A Ga atom (bonded to 4 O; 3.60 Å from the defect) at interstitial H (charge +1; as a hydroxyl; nearest metals Zn at 2.5 Å, Zn at 2.5 Å, In at 2.8 Å, Zn at 3.4 Å and In at 3.5 Å) in low-density a-InGaZnO<sub>4</sub> (ρ = 5.53 g/cm³) was studied in r2SCAN (remark: such values missed their lab check; a learned potential made the glass), where its quadrupole coupling C_Q of ⁷¹Ga equals -22.3 MHz and its field-gradient asymmetry η equals 0.87.